{"formula": "clean Si(001)-(2×1) surface", "case": "band of the As-H stretch of AsH2 bonded to Ge (the higher in wavenumber of 2 such; one mode per cell) at the reacting site after the step AsH3(g) → AsH2* + H* (at neighbouring atoms of two dimers in one row (bare Ge and bare Ge)), in-plane cell area of 2.4 nm²", "xc": "rev-vdW-DF2", "remark": "the product may have lower forms", "mean length of the bonds involved in the stretch [angstrom]": 1.539}
{"formula": "β-phase Si3N4 (0001) surface with areal densities of 6.0 NH2/nm² and 6.0 NH/nm²", "case": "band of the antisymmetric N-H stretch of hydrogen-bonded NH2 bonded to Si (the lower in wavenumber of 2 such; 3 modes per cell) at the reacting site after the step N-MoF5* + N2H4 → N-MoF4(NHNH2)* + HF (earlier: MoF6 binds at N-H and loses F as HF; one surface proton had also moved), in-plane cell area of 1.5 nm²", "xc": "rev-vdW-DF2", "remark": "the product may have lower forms", "mean length of the bonds involved in the stretch [angstrom]": 1.023}
{"formula": "α-cristobalite SiO2(101) with 4.9 single silanols per nm²", "case": "band of the C-C stretch of CH bonded to two C and Hf (2 modes per cell) at the reacting site after the step O-H* + HfCp(NMe2)3 → O-Hf(C5H5)(NMe2)2* + HNMe2, 1.6 nm² cell", "xc": "rev-vdW-DF2", "remark": "the product may have lower forms", "mean length of the bonds involved in the stretch [angstrom]": 1.421}
{"formula": "hydroxylated α-Al2O3(0001), with 15.3 bridging OH per nm²", "case": "band of the O-H stretch of hydrogen-bonded OH bonded to two Al (the highest in wavenumber of 4 such; one mode per cell) at the reacting site before the step O-H* + O-MoF5* → (O)2MoF4* + HF (earlier: MoF6 binds at O-H and loses F as HF), 1.4 nm² cell", "xc": "rev-vdW-DF2", "mean length of the bonds involved in the stretch [angstrom]": 0.969}
{"formula": "hydroxylated monoclinic HfO2(-111) with terminal and bridging OH densities of 2.3 and 2.3 nm⁻² respectively", "case": "band of the C-C stretch of CH3 bonded to C (mixed with the skeletal bend at Zn bonded to C and two O; one mode per cell) at the reacting site after the step O-H* + ZnEt2 → O-ZnEt* + C2H6, in-plane cell area of 1.3 nm²", "xc": "DFT (PBEsol)", "remark": "the product may have lower forms", "mean length of the bonds involved in the stretch [angstrom]": 1.530}